{"formula": "Na5AgF6", "sg": "P2/m", "case": "+2.4% uniaxial strain along [100], other dimensions held", "xc": "PBE+D3", "remark": "doubtful", "harmonic average of the effective mass of holes over crystal directions [m_0]": 9.335}
{"formula": "CsKF2", "sg": "R-3m", "xc": "mBJ", "remark": "doubtful", "harmonic average of the effective mass of holes over crystal directions [m_0]": 6.088}
{"formula": "strontium zirconium tin oxide Sr₂ZrSnO₆", "sg": "No. 25", "xc": "PBEsol", "remark": "doubtful", "harmonic average of the effective mass of holes over crystal directions [m_0]": 1.354}
{"formula": "Mg₃Zn₄S₃Se₄", "sg": "No. 44", "case": "-4.5% (001) biaxial strain, out-of-plane dimension fixed", "xc": "PBEsol", "harmonic average of the effective mass of holes over crystal directions [m_0]": 0.462, "strain energy Es [meV/atom]": 42.91, "average in-plane stress (tensile positive) [GPa]": -7.325}